Formula & Symmetry & Case & Theory & Remark & Result \\
\hline
missing O atom near the interface of amorphous ZrO$_2$ with amorphous SiO$_2$ & - & within a-SiO$_2$, 2.7 Å beyond interface 2, first shell of 2 Si & HSE & one site in one model; a metastable level; not converged with the cell's size; this method missed its lab check & (+2/+1) charge transition level above the VBM of amorphous ZrO$_2$ 3.58 eV; thermodynamic transition level (+2/+1), energy below the conduction band minimum of amorphous ZrO$_2$ 1.49 eV; (+2/+1) charge transition level above the VBM of amorphous SiO$_2$ 4.06 eV; thermodynamic transition level (+2/+1), energy below the conduction band minimum of amorphous SiO$_2$ 3.41 eV; (+1/0) charge transition level above the VBM of amorphous ZrO$_2$ 2.39 eV; thermodynamic transition level (+1/0), energy below the conduction band minimum of amorphous ZrO$_2$ 2.67 eV \\
CH$_3$OH* + Cl* → CH$_3$O* + HCl* on Mo(110) (5.3 Cl/nm² precoverage) & - & 1.12 nm² surface supercell & rev-vdW-DF2 & this method missed its lab check on clean surfaces' barriers; the layer rearranges into a higher form than its reference, and a lower one may exist & activation energy relative to the separately adsorbed reactants 0.92 eV \\
2×2 adatom structure of clean Ge(111) & - & reaction H2Se(g) → SeH* + H* (dissociative adsorption; SeH goes to the Ge adatom and H to the Ge rest atom) at an adatom and the nearest rest atom (bare Ge and bare Ge), surface cell area 1.66 nm² & r2SCAN+rVV10 & - & d(Se–Ge) at the TS (bond formed) 2.83 Å; d(H–Ge) at the TS (bond formed) 2.02 Å; TS bond length of the Se–H bond that is cleaved 1.63 Å; lower bound on ν$_{imag}$ at the transition state 86 cm-1 \\
amorphous indium-gallium oxide (1:5 In:Ga) & - & O atom (neighbours Ga at 1.87 Å (which has 4 O), Ga at 1.89 Å (4 O), In at 2.11 Å (5 O); 2.23 Å from the defect) at an O vacancy (charge 0; the missing O was bonded to 3 Ga; nearest metals Ga at 1.5 Å, Ga at 1.6 Å, Ga at 2.3 Å, In at 3.1 Å and Ga at 3.4 Å) & r2SCAN with a full core hole & such values missed their lab check; a learned potential made the glass & change in oxygen K-edge X-ray absorption onset energy from that of the same atom without the defect 0.09 eV; shift in the center of gravity of the O K-edge absorption relative to the same atom without the defect -0.15 eV \\
dissociation of adsorbed OH into adsorbed H and O on Al/Ru-terminated RuAl(110) & - & - & r2SCAN+rVV10//rev-vdW-DF2 & not checked against measurements; the slab's lower magnetic state isn't used & ΔE$_{rxn}$ (species adsorbed separately) -0.80 eV \\
thermal ALD of Mo5Si3 on Si-terminated Mo5Si3(110) from Mo((CH3)3CN)2(N(CH3)2)2, then Si3H8 & - & doses: 10 Pa for 2 s then 100 Pa for 10 s, with 5 s purges & a mean-field microkinetic model on r2SCAN+rVV10//rev-vdW-DF2 (worse than guessing on published processes) & this model missed its lab check; growth from the precursor alone may be false; the model has no sink for the precursor's carbon, so any that stays limits growth; saturation is unsure, as dense layers rebuild the surface; no growth of Mo5Si3, with solid Si3N4 favoured; that may be false, as this functional puts deposition too far uphill & net Mo growth per cycle at 400 °C 0.00 atoms/nm²; net Si growth per cycle at 400 °C 0.00 atoms/nm² \\
alpha-Al2O3 & R-3c & C on O's site next to Ge on Al's site, charge +1, C1 symmetry, local vibrational mode: the only one & RPBE at r2SCAN's lattice & its lab check passed, but had no case like this; may lie within the host's longitudinal optical band & vibrational frequency in the harmonic approximation 917 cm-1 \\
a parallel bilayer of GaSe-type AlS on HfS2 sliding from AbC AbbA to AbC BccB stacking & - & sites lettered from the bottom, anions in capitals, strained to a common lattice & DFT-LDA & not checked against measurements & peak interlayer shear stress (out of AbC AbbA stacking) 445 MPa \\
α-Ga$_2$O$_3$ (R-3c) with In/(In+Ga) = 6.25% (2.6×10²¹ cm⁻³) & - & neutral dopants arranged periodically, fixed undoped r2SCAN cell, without spin-orbit interaction & LAK on r2SCAN geometries & not checked against measurements & number of delocalized host-band carriers per dopant atom 0.00 \\
α-cristobalite SiO2(101) with 4.9 F per nm² & - & etch step (*O)SiF3 + ClF3(g) → *OClF2 + SiF4(g) (ClF3 breaking the last Si-O back bond; once the site has reacted with 2 HF), 1.63 nm² cell & r2SCAN+rVV10 & this method missed its lab check on barriers; a higher saddle may lie on the way; a lower path may exist; other bonds change too; the saddle may be that of another motion & energy barrier from the adsorbed reactants to the transition state 0.97 eV; relative TS energy (separated reactants = 0) 0.46 eV; reverse activation energy relative to the adsorbed products 0.93 eV; ΔE$_{overall}$ (maximum of later-state minus earlier-state energy, incl. desorption) 0.97 eV \\
non-crystalline HfF$_4$ & - & ligand transfer F* + SnCl4 → Cl* + SnFCl3, which hands Cl to a top Hf atom (originally bonded to 6 F), surface unit cell of 1.39 nm² & r2SCAN+rVV10 & one site of one small amorphous model & Bader charge of the reacting F at the TS -0.74 e; Bader charge of the reacting Hf at the TS 2.84 e; Bader charge of the reacting Sn at the TS 2.25 e; Bader charge of the reacting Cl at the TS -0.62 e \\
the gas-phase ligand exchange MoBr4 + SiH2Cl2 → MoHBr3 + SiHBrCl2 & - & - & r2SCAN-D4//ωB97X-D3(BJ) & not checked against measurements; part of the path wasn't followed, so the barrier may be higher & transition-state enthalpy at 298 K relative to the separated reactants, triplet path 87.9 kJ mol⁻¹ \\
a single Mg adatom at a B step (with a triangular microfacet) of Ir(111) & - & - & transition-state theory on RPBE with r2SCAN+rVV10's prefactor & the same calculation in r2SCAN+rVV10 missed its lab check on barriers & hop frequency per pathway along the bottom of the step at 25 °C 1.1e+08 s⁻¹; hop frequency per pathway along the bottom of the step at 100 °C 8.3e+08 s⁻¹; hop frequency per pathway along the bottom of the step at 250 °C 8.2e+09 s⁻¹; hop frequency per pathway along the bottom of the step at 400 °C 2.9e+10 s⁻¹ \\
interstitial H in the near-interface region of the Al$_2$SiO$_5$/GaN(0001) system & - & 3.9 Å into GaN, measured from its Ga-face (0001) junction with Al$_2$SiO$_5$ (interface 1), N coordination 1 at defect charge +1, Ga coordination 3 at defect charge -1 & HSE & one site in one model; its depth differs with its charge; this method missed its lab check & Fermi level position above the GaN VBM where the stable charge state changes between +1 and -1 2.84 eV; E$_{CBM}$(GaN) − ε(+1/-1) 0.37 eV; (+1/-1) charge transition level above the VBM of amorphous Al$_2$SiO$_5$ 3.63 eV; thermodynamic transition level (+1/-1), energy below the conduction band minimum of amorphous Al$_2$SiO$_5$ 2.09 eV \\
YAl$_3$N$_4$ & Cm & platinum atom occupying an yttrium lattice site, alloy with ordered site occupancies & HSE & - & luminescence band width at room temperature for capture of a hole by the defect with charge -1 0.50 eV \\
nickel monoaluminide & Pm-3m & random distribution of V on the Al sublattice, 24% of Al sites or 11.8 defects per 100 total sites, initial magnetic moments parallel, no phonons, isotropic average & r2SCAN + Kubo-Greenwood on PBEsol geometries & this functional tends to overestimate metals' moments & spin-resolved residual resistivity for spin aligned with the starting magnetization 290 uOhm cm; residual resistivity ρ_↓ of the spin channel antiparallel to the initial magnetic moments 160 uOhm cm \\
diffusion of the Si self-interstitial along the coincidence interface of tetragonal MoSi2(110) with Ta-terminated WC-type TaN(0001) & - & matched at 4:9 surface cells, rotated by 0.1°, TaN strained by 2.8% and 2.5% & RPBE & the same calculation in r2SCAN missed its lab check; an idealized interface & defect segregation energy, E$_{seg}$, from the MoSi$_2$ bulk to the boundary (negative for attraction) -1.90 eV \\
ZrO$_2$ in the antipolar Pbca structure, dual-substituted on the cation sublattice with 3.12% Sc and 3.12% V & - & cell and ions relaxed to zero stress, single Zr$_{30}$ScVO$_{64}$ SQS cell & r2SCAN+rVV10 & not checked against measurements & calculated band gap E$_g$ (counting any defect levels) 2.03 eV \\
iridium monosilicide & Pnma & chromium impurity atoms dissolved, chemical-potential range limited by precipitation of the pure elements or by vacancies forming spontaneously, without other compounds as competing phases & RPBE on r2SCAN geometries & the same calculation in r2SCAN missed its lab check & equilibrium activation energy Q for diffusion via Ir vacancies in the Ir-rich limit, measured from its lowest-energy site 4.35 eV; Q (V_Ir mechanism, equilibrium, Si-rich, from the most stable site) 3.02 eV \\
beta-gallia & - & beryllium–carbon complex ($\mathrm{Be_{Ga}}$–$\mathrm{C_{O}}$), charge 0, spin 1/2, on the Ga site with 4 O at a mean 1.84 Å and the O site with 3 Ga at a mean 1.87 Å, about C1 symmetry, nucleus: C with 1 O at 1.47 Å and 2 Ga at 1.96 to 1.99 Å, part of the defect and with the most spin & HSE & this charge is never the stable one & A$_{iso}$(¹³C) 114 MHz; ¹³C anisotropic hyperfine parameter b (A∥ = a + 2b) 70.7 MHz; N↑ − N↓ in the atom's Voronoi cell 0.721 electrons; atomic s spin population ρ$_s$ (PAW sphere) 0.029 electrons; PAW-sphere p spin population of the atom 0.381 electrons \\
a-InGaZnO (In:Ga:Zn = 1:3:2) & - & O atom (bonded to 1 In, 1 Ga and 2 Zn; 3.01 Å from the defect) at an O vacancy (charge 0; the missing O was bonded to 2 In and 1 Ga; nearest metals In at 1.3 Å, In at 1.8 Å, Ga at 2.9 Å, Zn at 3.3 Å and Zn at 3.5 Å) & HSE06 on r2SCAN geometries & such values missed their lab check; a learned potential made the glass & C_Q (e²qQ/h) of ¹⁷O -3.79 MHz \\
freestanding (101)-oriented tetragonal Hf$_{0.5}$Zr$_{0.5}$O$_2$ (P42/nmc) thin film with a thickness of 6 cation layers & - & indexed on a 3.6 × 3.6 × 5.2 Å cell, Hf and Zr in alternate planes, bare, doped with 1 N for O and 1 F for O per 45 Å² cell, dopants in the outermost cation layer & r2SCAN+rVV10 & not checked against measurements; the doped film is only metastable & N substitution energy, HF and NH$_3$ consumed and H$_2$O produced 1.084 eV per N; change in E$_{vac}$(dopant side) − E$_{vac}$(far side) due to doping -0.24 eV \\
clean (0001) surface of β-Si$_3$N$_4$ & - & W atom (bonded to 4 N, and to 3 N of the surface) of intact adsorbed W(NtBu)2(NMe2)2, areal coverage of 0.67 per square nanometer & HSE06 ΔSCF on r2SCAN+rVV10 geometries & its lab check passed, but had no case like this; the surface is metastable, as it has a lower form; partly dissociated, with a bond stretched by over 18%; its calibration, in a metal, may not carry over; less sure, as electrons probably drifted into a level that the hole pulls down; less sure for a transition metal in a compound & W 4f7/2 core ionization energy (relative to the vacuum level of the surface with no adsorbate, calibrated using one experimental peak) 40.34 eV \\
hafnium monocarbide & Fm-3m & $\mathrm{B_{i}}$ migration & RPBE on rescaled r2SCAN geometries & not checked against measurements & classical energy barrier to three-dimensional migration (no ZPE) 0.62 eV; energy barrier to diffusion in 3D with zero-point vibrational energy from r2SCAN 0.62 eV \\